ωB97M-V//ωB97X-D3(BJ) predicts that gaseous AlHF (name: fluorohydridoaluminium) (remark: not checked against measurements) has an ionization energy without geometry relaxation of 8.40 eV, a vertical first electron affinity of 1.07 eV, an EA_ad of 1.37 eV and an anion vertical detachment energy of 1.57 eV.
ωB97M-V//ωB97X-D3(BJ) gives gaseous GeH2Me (name: dihydrido(methyl)germanium) (remark: not checked against measurements) an ionization energy without geometry relaxation of 8.09 eV, an adiabatic IP of 7.24 eV, a vertical first electron affinity of 0.75 eV, an EA_ad of 1.41 eV and an anion vertical detachment energy of 1.91 eV.
CCSD(T)//ωB97X-D3(BJ) predicts that gaseous RuCl(CO) (name: carbonylchlororuthenium) (remark: not checked against measurements; a ground state's spin is unsure) has an ionization energy without geometry relaxation of 9.39 eV, an adiabatic IP of 8.63 eV, a vertical first electron affinity of 2.30 eV and an EA_ad of 2.53 eV.
PBE0-D3(BJ)//ωB97X-D3(BJ) predicts that gaseous GaH(NMe2) (name: (dimethylamido)hydridogallium) (remark: not checked against measurements) has an ionization energy without geometry relaxation of 7.75 eV, an adiabatic IP of 6.58 eV, a vertical first electron affinity of 0.75 eV, an EA_ad of 1.26 eV and an anion vertical detachment energy of 1.58 eV.
ωB97M-V//ωB97X-D3(BJ) gives gaseous MoCl2(NMe2) (name: dichloro(dimethylamido)molybdenum) (remark: not checked against measurements) an ionization energy without geometry relaxation of 8.22 eV, an adiabatic IP of 7.73 eV, a vertical first electron affinity of 0.88 eV, an EA_ad of 1.40 eV and an anion vertical detachment energy of 2.26 eV.
B2GP-PLYP-D3(BJ)//ωB97X-D3(BJ) predicts that gaseous InBr (name: indium monobromide) (remark: not checked against measurements) has an ionization energy without geometry relaxation of 9.23 eV, an adiabatic IP of 9.23 eV, a vertical first electron affinity of 0.37 eV, an EA_ad of 0.50 eV and an anion vertical detachment energy of 0.55 eV.
PBE0-D3(BJ)//ωB97X-D3(BJ) gives gaseous SiO (name: silicon monoxide) an ionization energy without geometry relaxation of 11.41 eV and an adiabatic IP of 11.40 eV.
B2GP-PLYP-D3(BJ)//ωB97X-D3(BJ) predicts that gaseous InHMeCl (name: chlorohydrido(methyl)indium) (remark: not checked against measurements) has an ionization energy without geometry relaxation of 10.15 eV, an adiabatic IP of 9.26 eV, a vertical first electron affinity of 0.12 eV, an EA_ad of 0.89 eV and an anion vertical detachment energy of 1.81 eV.